DFT results

Within DD-PBE0 on HSE06 geometries, the hydrogen–tin complex (H_i–Sn_Ge) in zinc blende SiGe in F-43m (an ordered alloy, charge 0, spin 1/2, about C3v symmetry, nucleus: Si with 3 Ge at 2.39 to 2.40 Å and 1 Sn at 2.55 Å, 2.55 Å from the atom with the most spin, mean of 3 alike) (remark: this charge is never the stable one; sensitive to the k-mesh) is found to have a site spin magnetisation (Voronoi-cell integration) of 0.028 electrons.